Calculated properties

## trigonal Au6Ca2Sb (P-3m1, #164)
r2SCAN results
calculated band gap: 0.00 eV

## monoclinic AsO2Tl (Cc, #9)
HSE06 results
calculated band gap: 3.33 eV